Computed values

CaSnF<sub>6</sub> in P312, at 16 GPa by DFT (PBEsol) => calculated direct band gap 5.667 eV